formula	system	functional	remark	result
bcc–hcp heterophase boundary joining Nb(110) to Ru(0001)	written bottom/top, 9:11 surface unit cells matched, mismatch strain up to 0.1%, each crystal twisted by 5° from the previous one (close-packed rows)	r²SCAN + Landauer transport	this method missed its lab check; an idealized interface	area-normalized resistance 0.714 fΩ m²; electron reflection coefficient R (mean), bottom Nb side incidence 58.2 %; mean electron reflection probability for incidence from the upper Ru 53.7 %; conductance per area from the Landauer formula 0.7829 ×10¹⁵ S/m²
(107)[010] symmetric tilt grain boundary in C11b WSi2	-	PBEsol + Landauer transport	the same calculation in r2SCAN missed its lab check on pure metals' clean boundaries; sensitive to the cell, as the crystal has few channels	area-normalized resistance 9.00 fΩ m²; mean electron reflection probability 59.7 %; conductance per area from the Landauer formula 0.06631 ×10¹⁵ S/m²
Σ7 (41-50) twin boundary in WC-type WC	-	LAK + Landauer transport	the same calculation in r2SCAN missed its lab check on pure metals' clean boundaries	area-normalized resistance 11.8 fΩ m²; mean electron reflection probability 70.6 %; conductance per area from the Landauer formula 0.05956 ×10¹⁵ S/m²
fcc Cu(111)/bcc Ta(110)/fcc Cu(111) sandwich with 7 atomic layers of Ta	stack listed bottom to top, 14:10:14 surface unit cells, maximum strain 2.1%, twist between close-packed rows of successive crystals 9° then 9°, leads aligned	LAK + Landauer transport	the same calculation in r2SCAN missed its lab check on sharp joins of pure metals; an idealized interface	area-normalized resistance 1.70 fΩ m²; mean electron reflection probability 65.6 %; conductance per area from the Landauer formula 0.3846 ×10¹⁵ S/m²